compound & system & method & remark & result \\
\hline
WCl5 adsorbed on amorphous SiO2 with 4.1 Si-CH3 per nm² & coverage 0.69 per nm², intact & r2SCAN+rVV10 & one small patch, and a learned potential made the glass & shortest bond from adsorbate W to surface O 2.45 angstrom; largest Δd(W-Cl) on adsorption 0.038 angstrom \\
a-Al$_2$O$_3$ with a surface OH coverage of 7.2 per nm² & reaction O-[C3H9Si]* + Mo(NMe2)4 → O-Mo(NMe2)3* + [C3H9Si]NMe2 (Mo(NMe2)4 = tetrakis(dimethylamido)molybdenum) at a full inhibitor layer of (dimethylamino)trimethylsilane (bound by SiMe3(NMe2) + H* → SiC3H9* + C2H7N; 2.7 per nm²), less one molecule per cell,, slab cell with a surface area of 1.11 nm² & optB88-vdW//r2SCAN+rVV10 & not checked against measurements; one patch of a glass that a learned potential made; the slab has a lower form & reaction energy from the separated reactants to the adsorbed products -0.40 eV \\
MgO & oxygen divacancy (V$_{O}$–V$_{O}$), most favourable atomic arrangement for each defect charge & DD-r2SCAN & the supercell may bias an open shell's anisotropy; not checked against measurements & lowest principal value of the defect elastic dipole, q = +1, Fermi energy at the valence-band maximum (expansion positive) 4.0 eV; intermediate principal value of the elastic dipole tensor (positive = expansive) for charge state +1, Fermi level at the VBM 5.2 eV; largest principal value of the elastic dipole tensor in charge state +1 with the Fermi level at the VBM (positive for lattice expansion) 5.8 eV \\
AlMe3 adsorbed on amorphous HfO2 with 6.7 OH per nm² & coverage 0.84 per nm², intact & r2SCAN+rVV10 & one small patch, and a learned potential made the glass; a bond of the surface opens & energy cost of deforming the surface to its adsorbed geometry 0.83 eV; molecular deformation energy on adsorption 0.72 eV; interaction energy between the deformed adsorbate and the deformed surface -3.27 eV; non-local van der Waals contribution to the adsorption energy -0.28 eV \\